First-principles data

1. Li<sub>2</sub>TeI<sub>6</sub> (R-3): HSE06+D3 frequency of the lowest Γ-point optical mode (negative values denote imaginary frequencies) 47.08 1/cm
2. CaCuTeF (P4/nmm), -0.75% biaxial strain in the (001) plane: HSE06 frequency of the lowest Γ-point optical mode (negative values denote imaginary frequencies) 56.60 1/cm